1. NaAg₂AsO₄ (space group No. 121): HSE06 (remark: doubtful) mh* (harmonic average over directions) 2.875 m0
2. Li₂RaGeTe₄ (space group No. 121): MS0 mh* (harmonic average over directions) 0.604 m0
3. GeAs₂Te₄ (space group No. 166), two-dimensional structure, thickness of 2 layers: r2SCAN mh* (harmonic average over directions) 0.228 m0
4. Sn₈TeS₇ (space group No. 8): rev-vdW-DF2 mh* (harmonic average over directions) 1.023 m0, energy of mixing ΔE_mix (reference states: SnS and SnTe, both in space group Pnma) 24.45 meV/atom
5. AlPSiS (space group No. 156), two-dimensional structure, thickness of 2 layers: r2SCAN+D3(BJ)-ATM mh* (harmonic average over directions) 3.473 m0
6. yttrium scandium gallium oxide (YSc₅Ga₆O₁₈) (space group No. 143): r2SCAN (remark: doubtful) mh* (harmonic average over directions) 2.320 m0
7. yttrium scandium indium nitride (YSc₂InN₄) (space group No. 10): r2SCAN mh* (harmonic average over directions) 0.445 m0
8. barium magnesium oxide (BaMgO₂) (space group No. 62): vdW-DF mh* (harmonic average over directions) 1.450 m0
9. barium lead hafnium oxide (BaPbHf₂O₆) (space group No. 225): SCAN (remark: doubtful) mh* (harmonic average over directions) 1.583 m0
10. magnesium cadmium iodide (MgCdI₄) (space group No. 10): TASK (remark: doubtful) mh* (harmonic average over directions) 1.118 m0
11. lithium scandium titanium oxide (LiScTi₂O₆) (space group No. 26): PBEsol (remark: doubtful) mh* (harmonic average over directions) 1.958 m0
12. rubidium silver sulfide (RbAgS₃) (space group No. 15): r2SCAN+SOC mh* (harmonic average over directions) 2.491 m0
13. As₂OS₂ (space group No. 1): OFR2 mh* (harmonic average over directions) 0.718 m0
14. CoPSe (space group No. 29): r2SCAN+rVV10 (remark: doubtful) mh* (harmonic average over directions) 0.449 m0
15. LuYO4 (space group Cm): LDA mh* (harmonic average over directions) 2.000 m0
16. In₃GaSbAs₃ (space group No. 6): HSE06 mh* (harmonic average over directions) 0.428 m0
17. CsSnF₂Br (space group No. 8): BEEF-vdW mh* (harmonic average over directions) 0.860 m0
18. Hg₂Zn₃SeS₂Te₂ (space group No. 8): r2SCAN (remark: doubtful) mh* (harmonic average over directions) 0.480 m0
19. NaSrBi intermetallic (space group No. 189): WC (remark: doubtful: the gap is so narrow that the bands may be inverted) mh* (harmonic average over directions) 0.081 m0
20. GeSiO₄ (space group No. 7): r2SCAN (remark: doubtful) mh* (harmonic average over directions) 3.614 m0
21. Ag2TlAlS4 (space group I-4): OFR2 (remark: doubtful) mh* (harmonic average over directions) 0.494 m0
22. CaAgAuGeS₂Se₂ (space group No. 5): PBEsol mh* (harmonic average over directions) 0.383 m0
23. In4AlGa3S6Se2, sheet: TPSS mh* (harmonic average over directions) 3.563 m0
24. CdAl₄SbAsP₂Se (space group No. 6): r2SCAN mh* (harmonic average over directions) 0.332 m0, energy of mixing ΔE_mix (reference states: CdAl₄SbAs₃Se and CdAl₄SbP₃Se, both in space group Pm) -0.065 meV/atom